Simulation summary

MoTm2SbO8 [Cmmm, no. 65]
functional: HSE06 hybrid DFT
remark: 4f levels left out
calculated band gap: 2.95 eV

SrBa4S5 [Immm, no. 71]
functional: GW (G0W0 from r²SCAN)
calculated band gap: 3.91 eV

WNiIr2 [Pmmm]
functional: r2SCAN meta-GGA
calculated band gap: 0.00 eV

GaScNiO4 [Imma, no. 74]
functional: HSE06 hybrid DFT
calculated band gap: 4.06 eV